DFT results

Formula	Space group	Case	Theory	⁷³Ge NQCC (eQV_zz/h) [MHz]	∫(ρ↑ − ρ↓) dV over the atom's Voronoi cell [electrons]
rutile GeO2	P42/mnm	Al_Ge center, charge 0, spin 1/2, about Cs symmetry, nucleus: Ge with 6 O at 1.83 to 1.98 Å, 1.98 Å from the atom with the most spin	DD-PBE0 on HSE06 geometries	22.7	-0.008